First-principles data

Task: estimate the r2SCAN+U result for SrWF6 (R-3, no. 148).
Answer: basal-plane hole effective mass 22 m0 and m_h* along c 12 m0